| crystal | symmetry | case | theory | remark | result |
|---|---|---|---|---|---|
| titanium carbide (TiC) | Fm-3m | Ga<sub>Ti</sub> defect | r2SCAN | - | Ga Bader charge 1.48 e; magnetic moment on the Ga atom 0 μ_B; shortest gallium-carbon distance 2.20 Å |
| zinc-blende GaAs | - | (Ga<sub>As</sub> + C<sub>As</sub>) complex, charge -1 | r2SCAN | - | Bader charge of one Ga atom 4.2 Å from the defect center 0.44 e; average Bader charge of 2 As atoms 4.5 Å from the defect center -0.67 e; average Bader charge of 4 As atoms 5.2 Å from the defect center -0.67 e; Bader charge of one As atom 5.3 Å from the defect center -0.68 e; average Bader charge of 2 As atoms 6.0 Å from the defect center -0.67 e |
| Ga interstitial in a-La<sub>2</sub>Si<sub>2</sub>O<sub>7</sub> | - | charge +3, mean over cells' lowest sites | r2SCAN | a learned potential made the glass | net Bader charge of Ga 1.97 e; total magnetisation 0.0 μ_B |
| zinc-blende GaP | F-43m | (V<sub>P</sub> + Zn<sub>Ga</sub>) complex, charge 0 | r2SCAN | the vacancy's electrons may be shared out unevenly | average Bader charge of 2 Ga atoms 2.8 Å from the defect center 0.52 e; average Bader charge of 3 P atoms 2.9 Å from the defect center -0.81 e; Bader charge of one Ga atom 3.3 Å from the defect center 0.70 e; average Bader charge of 2 P atoms 3.9 Å from the defect center -0.78 e; average Bader charge of 2 P atoms 4.0 Å from the defect center -0.79 e; average Bader charge of 2 P atoms 4.1 Å from the defect center -0.78 e |
| interstitial Ga in OH-containing a-SiO<sub>2</sub> at one OH group per six Si | - | charge +1, mean over cells | r2SCAN | the glass is a bond-switching model | Bader atomic charge of Ga at the TS of the hop 0.95 e; total spin magnetic moment at the top of the migration barrier 0.0 μ_B; closest-atom distance from Ga in the transition-state configuration for migration 2.07 Å; transition-state strain energy of the glass matrix for migration 1.94 eV |
| wurtzite GaN | - | (Mg<sub>Ga</sub> + Al<sub>Ga</sub>) complex, charge -1 | r2SCAN | - | average Bader charge of 2 Ga atoms 3.5 Å from the defect center 1.61 e; average Bader charge of 3 Ga atoms 4.2 Å from the defect center 1.61 e |
| Mo3Si | Pm-3n | Ga migration by the interstitial mechanism | r2SCAN | - | q<sub>Bader</sub>(Ga) at the transition state -0.30 e; magnetic moment of Ga at the transition state 0 μ_B; defect relaxation volume in the saddle-point configuration 22.2 Å³; shortest Ga–Mo separation in the transition-state geometry 2.31 Å; shortest Ga–Si separation in the transition-state geometry 2.39 Å |
| bare (010)-oriented β-Ga<sub>2</sub>O<sub>3</sub> surface | - | surface Ga atom (bonded to 3 O, and to I of the adsorbate; 0.2 Å above the adsorbate-free surface's top heavy atom) beside reacted SiH2I2 (split into SiH2 (on O) and 2 × I (on Ga)), coverage 0.73 per nm² | r2SCAN on r2SCAN+rVV10 geometries | the surface is metastable, as it has a lower form; other products may be lower | Bader charge on Ga in the ground state 1.65 e; final-state partial charge on Ga from Bader analysis, including the charge of the core hole 1.90 e |